First-principles data

| formula | space group | system | method | remark | top zone-centre optical mode [cm-1] |
|---|---|---|---|---|---|
| Ta2VC3 | Immm | - | PET-OMAD-S (machine-learned potential) | without LO-TO splitting | 715 |
| ordered Sc₀.₅In₀.₅N | P4/mmm, tetragonal | using the ScGaN₂ cell parameters | SevenNet-0 (machine-learned potential) | without LO-TO splitting | 528 |
| PbMg₅S₂Se₄ | Cm, monoclinic | - | MACE-MPA-0 (machine-learned potential) | without LO-TO splitting | 326 |
| Co₃Ni₂Ag | P3̄m1, trigonal | - | EAM (force field) | without LO-TO splitting | 302 |